{"formula": "MnFe3", "sg": "P63/mmc", "xc": "SevenNet-0 (machine-learned potential)", "bulk modulus B [GPa]": 130}
{"formula": "Ag3Cu", "sg": "P4/nmm", "case": "(001) surface, 15.3 Å film", "xc": "DFT-HSE06", "density of states N(E) averaged over approximately EF ± 0.2 eV [states/eV per atom]": 0.215}